Computed values

According to PBEsol at r2SCAN's lattice, a complex of a H interstitial and C at the Si position (Hᵢ–C_Si) in β-silicon nitride (Cs-symmetric defect, net charge -1) (remark: the defect has a further local mode, which wasn't calculated) has a bond length C-H (at the defect) of 1.107 Å.
According to r2SCAN+rVV10, a C atom (bonded to 3 H and C; C-C 1.53 Å) of gaseous pentamethylcyclopentadiene (C5Me5H) (gas phase, single molecule) has a bond length C-H of 1.09 Å.
According to r2SCAN+rVV10, a C atom (bonded to 3 H and Si) of intact adsorbed SiMe2(NMe2)2 on distorted cubic TaN(100) without adsorbates (areal coverage of 0.65 per square nanometer) (remark: the thin slab distorts; the surface is metastable, as it has a lower form; partly dissociated, with a bond stretched by over 18%) has a bond length C-H of 1.09 Å, a bond length C-Si of 1.89 Å and a height above the adsorbate-free surface's top heavy atom of 3.8 Å.
At the r2SCAN+rVV10 level, a C atom (bonded to 3 H and Si; C-Si 1.85 Å; one of 2 alike) of intact adsorbed SiMe3(OMe) on clean α-Al₂O₃(0001) slab (areal coverage of 0.73 per square nanometer) (remark: at best metastable, as a reacted form is lower) shows a bond length C-H of 1.09 Å and a height above the adsorbate-free surface's top heavy atom of 3.0 Å.
At the r2SCAN+rVV10 level, a C atom (in C3H10N, which has no bond to the surface; bonded to 3 H and C) of reacted HNEtMe (turned into C3H10N (with H from the slab, with no bond to the surface)) on α-cristobalite SiO₂(101) surface with 4.9 single silanol groups per nm² (areal coverage of 0.61 per square nanometer) (remark: other products may be lower) shows a bond length C-H of 1.09 Å, a bond length C-C of 1.51 Å and a height above the adsorbate-free surface's top heavy atom of 1.9 Å.
At the r2SCAN+rVV10 level, a C atom (bonded to 3 H and C; C-C 1.53 Å; one of 2 alike) of gaseous (di-sec-butylamino)silane (SiH3(NsBu2)) (gas phase, single molecule) shows a bond length C-H of 1.09 Å.
At the r2SCAN+rVV10 level, a C atom (bonded to H and C, and to Si and Co of the surface; one of 2 alike) of intact adsorbed C2H2 on (111)-oriented CoSi₂ with a bare surface ending in the atomic planes Si, Co, Si (areal coverage of 0.91 per square nanometer) shows a bond length C-H of 1.09 Å, a bond length C-C of 1.40 Å, a bond length C-Si (to the surface) of 1.87 Å, a bond length C-Co (to the surface) of 2.08 Å and a height above the adsorbate-free surface's top heavy atom of 1.3 Å.
According to r2SCAN+rVV10, a C atom (in CH3; bonded to 3 H, and to Ge of the surface) of reacted AlMe2Cl (split into CH3AlCl (on Ge) and CH3 (on Ge)) on bare Ge(100), with buckled dimers (p(2×2)) (coverage 0.78 per nm²) (remark: other products may be lower) has a bond length C-H of 1.09 Å, a bond length C-Ge (to the surface) of 1.96 Å and a height above the adsorbate-free surface's top heavy atom of 1.4 Å.
According to r2SCAN+rVV10, a C atom (in C6H16NSi; bonded to 3 H and C; one of 4 alike) of reacted SiH3(NiPr2) (split into C6H16NSi (on O) and H (on Mo)) on Mo(110) with one threefold-site O atom per two top-layer Mo atoms (2×1 periodicity) (areal coverage of 0.89 per square nanometer) (remark: other products may be lower) has a bond length C-H of 1.09 Å, a bond length C-C of 1.53 Å and a height above the adsorbate-free surface's top heavy atom of 4.4 Å.
At the HSE06 at r2SCAN's lattice level, C on O's site next to interstitial H in monoclinic ZrO2 (P21/c) (charge -1, at a 4-fold site of O, C1 symmetry) (remark: the structure may be metastable in r2SCAN) shows a bond length C-H (at the defect) of 1.102 Å.
At the r2SCAN+rVV10 level, a C atom (in C6H13S; bonded to 2 H, C and S) of reacted HexSH (split into C6H13S (on Ru) and H (on Ru)) on clean (0001) surface of ruthenium (areal coverage of 0.99 per square nanometer) (remark: other products may be lower) shows a bond length C-H of 1.09 Å, a bond length C-C of 1.52 Å, a bond length C-S of 1.85 Å and a height above the adsorbate-free surface's top heavy atom of 3.5 Å.
At the r2SCAN+rVV10 level, a C atom (in C3H11AlN; bonded to 3 H and N; one of 3 alike) of reacted AlH3(NMe3) (split into C3H11AlN (on Cu) and H (on Cu)) on clean (111) surface of copper (areal coverage of 1.14 per square nanometer) (remark: other products may be lower) shows a bond length C-H of 1.09 Å, a bond length C-N of 1.48 Å and a height above the adsorbate-free surface's top heavy atom of 3.9 Å.